Calculated properties

Compound & Space group & Case & Method & Result \\
\hline
Al3PAsSb & P3m1, trigonal & - & PET-OMat-S (machine-learned potential) & wavenumber of the lowest-lying optical phonon at the Brillouin zone centre (negative if imaginary) 52.80 cm^-1 \\
Cu2Cr2PAs & P4mm, tetragonal & applied [110]–[001] shear of +1.8% & PET-OMat-S (machine-learned potential) & total energy per atom referenced to zero strain 0.569 meV/atom; shear component of the stress tensor 0.757 GPa \\
Li2ThN2 & P-3, trigonal & at 9 gigapascals & GGA-PBEsol & computed smallest valence-to-conduction band gap at the same k-point 2.251 eV \\
Co2NiSi6 & I4/mmm, tetragonal & -2.4% (001) biaxial strain & GGA-PBE & ε⊥ (normal to the (001) plane) 3.080 % \\